Calculations on ordered Cd0.5Zn0.5Mo0.5W0.5O4 (P2, #3) with GGA-PBEsol yield an energy of mixing from CdZnW2O8 and CdZnMo2O8 in the P2 structure of 2.631 meV/atom.